Simulation summary

| Formula | Space group | Case | Method | Remark | Static dielectric constant |
|---|---|---|---|---|---|
| GeCO2Cl | C2/m, #12 | - | DFT (r2SCAN) | - | 5.5 |
| MgAu2Se4 | I41/a, #88 | - | DFT (PBEsol) | doubtful | 30.4 |
| SbGaS3 | R3c | - | DFT (PBEsol) | doubtful | 39.0 |
| ScNbO4 | I41/a, #88 | - | DFT (PBEsol) | - | 39.1 |
| Rb2Cd2SnTe4 | C2/m, #12 | lattice fixed to that of Cs2Cd2SnTe4 | DFT (PBEsol) | - | 27.4 |
| ZnPb2HgS4 | P-42m, #111 | - | DFT (PBEsol) | doubtful | 15.5 |
| ScAlWO6 | P312, #149 | - | DFT (PBEsol) | - | 33.2 |
| CdMg3S2Te2 | Pm | -0.75% biaxial strain in the (001) plane | DFT (r2SCAN) | - | 7.8 |